Computed values

gas-phase EI fragmentation pathway SnH3Br + e⁻ → SnH2Br + H⁺ + 2e⁻ by CCSD(T)//ωB97X-D3(BJ) (remark: not checked against measurements) → thermochemical threshold at 0 K 16.75 eV
gas-phase dissociative electron attachment e⁻ + MgCpH → MgH⁻ + Cp by PBE0-D3(BJ)//ωB97X-D3(BJ) (remark: not checked against measurements) → thermochemical threshold at 0 K 2.75 eV
gas-phase ion-pair formation e⁻ + SiF3(NHtBu) → SiF2(NHtBu)⁺ + F⁻ + e⁻ by r2SCAN-D4//ωB97X-D3(BJ) (remark: not checked against measurements) → thermochemical threshold at 0 K 10.69 eV
the gas-phase dissociative electron attachment e⁻ + RhHCl → RhH + Cl⁻ by CCSD(T)//ωB97X-D3(BJ) (remark: not checked against measurements) → thermochemical threshold at 0 K -0.34 eV
the gas-phase ion-pair formation e⁻ + CH2tBu → Me2C=CH2⁺ + CH3⁻ + e⁻, parent molecule: neopentyl radical by PBE0-D3(BJ)//ωB97X-D3(BJ) (remark: not checked against measurements) → thermochemical threshold at 0 K 9.83 eV
gas-phase ion-pair formation e⁻ + Si(nBu)F3 → Si(nBu)F2⁺ + F⁻ + e⁻ by B2GP-PLYP-D3(BJ)//ωB97X-D3(BJ) (remark: not checked against measurements) → thermochemical threshold at 0 K 10.62 eV
the gas-phase dissociative electron attachment e⁻ + PbOCl → PbCl + O⁻ by CCSD(T)//ωB97X-D3(BJ) (remark: not checked against measurements) → thermochemical threshold at 0 K 1.22 eV
gas-phase dissociative ionization e⁻ + ZnH(OtBu) → Zn(OtBu) + H⁺ + 2 e⁻ by PBE0-D3(BJ)//ωB97X-D3(BJ) (remark: not checked against measurements) → thermochemical threshold at 0 K 16.94 eV
the gas-phase dissociative electron attachment e⁻ + ZrH2F → ZrH2⁻ + F by CCSD(T)//ωB97X-D3(BJ) (remark: not checked against measurements) → thermochemical threshold at 0 K 6.15 eV
the gas-phase dissociative electron attachment e⁻ + SnH3Ph → SnH3⁻ + Ph by CCSD(T)//ωB97X-D3(BJ) (remark: not checked against measurements) → thermochemical threshold at 0 K 1.48 eV
SnH⁺ formation from gas-phase SnH2 (e⁻ + SnH2 → SnH⁺ + H + 2e⁻) by PBE0-D3(BJ)//ωB97X-D3(BJ) (remark: not checked against measurements) → thermochemical threshold at 0 K 9.85 eV
polar dissociation ClO3F + e⁻ → O⁻ + ClO2F⁺ (weakly associated fragments) + e⁻ in the gas phase by B2GP-PLYP-D3(BJ)//ωB97X-D3(BJ) (remark: not checked against measurements) → thermochemical threshold at 0 K 12.92 eV